PBE run on ordered CdS0.5Te0.5 (R3m, no. 160), (11-20) facet, film thickness 6.7 Å finished: E_vac − E_CBM = 4.05 eV
PBE0 run on aluminum orthoniobate (AlNbO4) (Pbcn, no. 60), (010) facet, film thickness 16.9 Å finished: E_vac − E_CBM = 3.33 eV
PBE run on Mo4Se7S, neutral Se vacancy (site 1 of 3) in a sheet, 36-atom cell (remark: doubtful) finished: E_vac − E_CBM = 4.23 eV
PBE+D3(BJ) run on BiSb3Se3Te3 (Pm, no. 6), 2D sheet, N = 2 layers (remark: doubtful) finished: E_vac − E_CBM = 4.32 eV
r2SCAN run on Mg2ZnO3 (Immm, no. 71), (001) facet, film thickness 9.1 Å finished: E_vac − E_CBM = 2.68 eV
PBEsol run on zinc-blende gallium(III) antimonide (F-43m, no. 216), (110) facet, film thickness 17.3 Å finished: E_vac − E_CBM = 4.10 eV; vs observed: electron affinity = 4.06 eV (single crystal, (110) face, photoelectric threshold minus gap)
optB88-vdW run on 1T-hafnium(IV) sulfide, 2D sheet, N = 2 layers finished: E_vac − E_CBM = 5.38 eV
PBE run on reidite (zirconium(IV) silicate), (001) facet, film thickness 13.1 Å finished: E_vac − E_CBM = 3.46 eV
rev-vdW-DF2 run on SnGeSSe (Pmc21, no. 26), 2D sheet, thickness 1 layer (remark: doubtful) finished: E_vac − E_CBM = 4.01 eV
r2SCAN+D3(BJ) run on orthorhombic lanthanum scandium oxide (Pnma, no. 62), (100) facet, film thickness 8.6 Å finished: E_vac − E_CBM = 1.86 eV
r2SCAN+D3(BJ) run on SiH (P-3m1, no. 164), 2D sheet, thickness 1 layer finished: E_vac − E_CBM = 2.83 eV
HSE06@PBE run on sinoite (disilicon dinitride oxide), (010) facet, film thickness 11.0 Å finished: E_vac − E_CBM = 2.85 eV
PBEsol run on ordered Hf0.5Zr0.5O2 (I41/a, no. 88), (110) facet, film thickness 7.1 Å finished: E_vac − E_CBM = 2.28 eV
PBE0@PBE run on thortveitite-type Cd2As2O7 (C2/m), (110) surface, 11.1 Å film finished: E_vac − E_CBM = 4.72 eV
HSE06@PBE run on Na3Li3Cl4I2 (P2/m, no. 10), (110) facet, film thickness 6.9 Å finished: E_vac − E_CBM = 1.79 eV
PBE run on ordered GeSe0.25S0.75, 2D sheet finished: E_vac − E_CBM = 3.34 eV
PBEsol run on zirconium(II) fluoride (ZrF2), 2D sheet finished: E_vac − E_CBM = 2.71 eV
PBE run on chalcopyrite MgSnP2, (110) facet, film thickness 6.3 Å finished: E_vac − E_CBM = 4.67 eV
LDA run on GeSiN2O (P21, no. 4), (001) facet, film thickness 19.2 Å finished: E_vac − E_CBM = 4.01 eV
HSE06 run on diamond-cubic germanium, (001) facet, 13.0-Å-thick slab passivated with hydrogen finished: E_vac − E_CBM = 3.59 eV
rev-vdW-DF2 run on CrSBr (Pmmn), sheet, 2 layers finished: E_vac − E_CBM = 5.54 eV
PBE run on BaMgGe (P4/nmm, no. 129), (100) facet, film thickness 4.6 Å finished: E_vac − E_CBM = 1.76 eV
r2SCAN run on PdHfO3 (R-3, no. 148), (11-20) facet, film thickness 5.5 Å (remark: doubtful: the cells may differ in a second way, such as a distortion that only some of them made, so their differences needn't come from the stated change) finished: E_vac − E_CBM = 4.81 eV
PBEsol run on HgSnN2 (R3m, no. 160), (11-20) facet, film thickness 5.4 Å finished: E_vac − E_CBM = 5.00 eV
r2SCAN run on Be3ZnS2Te2 (R3m, no. 160), (11-20) facet, film thickness 5.8 Å finished: E_vac − E_CBM = 3.88 eV
optB86b-vdW run on ordered GeS0.5Se0.5 (Pmc21, no. 26), 2D sheet, thickness 1 layer finished: E_vac − E_CBM = 3.39 eV
LDA run on aluminum orthotantalate (AlTaO4) (C2/m, no. 12), (110) facet, film thickness 7.2 Å finished: E_vac − E_CBM = 3.67 eV
r2SCAN run on LaSO (Cmce), (110) surface, 10.9 Å film finished: E_vac − E_CBM = 1.60 eV
LDA run on ordered SnS0.5Se0.5, 2D sheet finished: E_vac − E_CBM = 3.56 eV
HSE06@PBE run on SiO2 (I-4), (110) surface, 18.8 Å film finished: E_vac − E_CBM = 3.82 eV; vs observed: SiO2 (phase not stated): electron affinity = 0.9 eV
LAK run on NbNO (I41md, no. 109), (110) facet, film thickness 7.0 Å finished: E_vac − E_CBM = 4.35 eV
HSE06@PBE run on GeSiO4 (Cmmm), (010) surface, 6.1 Å film finished: E_vac − E_CBM = 4.96 eV